Compound	System	Theory	Remark	O 1s BE shift vs. mean O BE of the defect-free film [eV]
non-crystalline InGaZnO4	O atom (neighbours Zn at 2.03 Å (which has 5 O), In at 2.04 Å (4 O), Zn at 2.04 Å (4 O), Zn at 2.15 Å (4 O); 2.38 Å from the defect) at an O vacancy holding one H (charge +1; as H on metal; the missing O was bonded to 1 In, 1 Ga and 1 Zn; nearest metals Ga at 1.8 Å, Zn at 2.1 Å, In at 2.4 Å, Zn at 3.0 Å and Ga at 3.5 Å)	HSE06 ΔSCF on r2SCAN geometries	not checked against measurements; a learned potential made the glass; includes a lasting rearrangement of the glass; without the cell's charged background, about 0.2 eV higher per unit of positive charge	0.17